Computed values

1T-CoTe2
functional: r²SCAN+rVV10
magnetic moment per atom: 0.00 Bohr magnetons per atom

SrInBi2 (P4/nmm), (101) surface
functional: r²SCAN+rVV10
surface energy per unit area: 0.37 J m-2

In2P2Sr (P6_3/mmc), neutral In-site vacancy, In-rich growth conditions
functional: r²SCAN+rVV10
ΔEf: 2.95 eV

Ag2SiP2 (I-42d)
functional: r2SCAN
clamped-ion permittivity ε∞ computed with the r2SCAN functional: 12.45